{"formula": "MoTaC2(11-20) surface", "sg": "#187", "case": "8.9 Å film", "xc": "MACE-MPA-0 (machine-learned potential)", "surface energy [J/m²]": 2.8}
{"formula": "YAlInN3", "sg": "P3m1", "case": "(11-20) surface, 8.1 Å film", "xc": "r²SCAN0", "computed band gap [eV]": 2.7}
{"formula": "Al2GaF9", "sg": "#65", "case": "oxygen incorporated on the fluorine sublattice (site 4 of 4), 1 in 18", "xc": "r²SCAN", "substitution energy [eV]": 3.7}
{"formula": "PtTe", "sg": "#166", "case": "sheet, 2 layers", "xc": "rev-vdW-DF2", "density of states within about 0.2 eV of the Fermi level [states/eV per atom]": 0.499}
{"formula": "ZnAl2", "sg": "P-3m1", "case": "Ga substituting for Al, under -3% of biaxial strain in the (0001) plane ({111} on the underlying cubic axes), 5.56% Ga", "xc": "GGA-PBE", "density of states within about 0.4 eV of the Fermi level [states/eV per atom]": 0.325}
{"formula": "AlAg(10-10) surface", "sg": "#164", "case": "5.1 Å film", "xc": "WC", "remark": "doubtful: it includes the strain energy of another functional's geometry", "surface energy [J/m²]": 0.9}
{"formula": "AlGaP2", "sg": "#160", "xc": "SevenNet-l3i5+D3(BJ) (machine-learned potential)", "formation energy [eV per atom]": -0.5}
{"formula": "AuGaSTe", "sg": "R3m", "case": "(11-20) surface, 8.5 Å film", "xc": "WC", "ionization potential [eV]": 5.3}
{"formula": "Si2GeSn(11-20) surface", "sg": "#160", "case": "6.1 Å film, hydrogen-capped", "xc": "r²SCAN", "computed smallest direct gap [eV]": 1.663}
{"formula": "rock salt sodium bromide(110) surface", "sg": "#225", "case": "10.6 Å film", "experiment": "NaBr (Fm-3m): surface energy 0.178 J/m² ((001) face, extrapolated to 0 K, cleavage or contact angle)", "xc": "PET-MAD-S 1.6 (machine-learned potential)", "surface energy [J/m²]": 0.3}
{"formula": "B1 zirconium monocarbide(001) surface", "case": "18.7 Å film", "xc": "GGA-PBE", "density of states within about 0.2 eV of the Fermi level [states/eV per atom]": 0.118}
{"formula": "Fe7NbTa5", "sg": "#160", "xc": "GGA-PBEsol", "volume [Å³ per atom]": 14}
{"formula": "NiIrGe2(010) surface", "sg": "#11", "case": "5.4 Å film", "xc": "PW91", "density of states within about 0.2 eV of the Fermi level [states/eV per atom]": 0.530}
{"formula": "NbTa3", "sg": "#225", "case": "tungsten incorporated on the tantalum sublattice (next to 4 Nb and 4 Ta), 1 in 24", "xc": "optB88-vdW", "remark": "doubtful: it includes the strain energy of another functional's geometry", "substitution energy [eV]": -0.1}
{"formula": "NiLaMg2(001) surface", "sg": "#63", "case": "12.4 Å film", "xc": "GGA-PBEsol", "work function [eV]": 3.3}
{"formula": "Al5Cu(001) surface", "sg": "#10", "case": "20.0 Å film", "xc": "GGA-PBE", "density of states within about 0.2 eV of the Fermi level [states/eV per atom]": 0.373}